Calculated properties

monoclinic HfO2, Mo_Hf, charge -1, spin 3/2, about C1 symmetry, nucleus: Hf with 7 O at 2.05 to 2.26 Å, 3.38 Å from the atom with the most spin by r2SCAN on HSE06 geometries → net spin within the atom's Voronoi cell 0.004 electrons
diamond cubic Si [Fd-3m], Ge_Si-Fe_i, charge +1, spin 3/2, about Cs symmetry, nucleus: Si with 4 Si at 2.36 to 2.42 Å and 1 Fe at 2.71 Å, 2.71 Å from the atom with the most spin, mean of 2 alike by PBEsol on HSE06 geometries → net spin within the atom's Voronoi cell 0.012 electrons
4H-SiC [P63mc], interstitial C next to interstitial O, 4H polytype, charge -1, spin 1/2, about Cs symmetry, nucleus: Si with 4 C at 1.76 to 1.89 Å, 1.76 Å from the atom with the most spin by r2SCAN on HSE06 geometries → net spin within the atom's Voronoi cell 0.008 electrons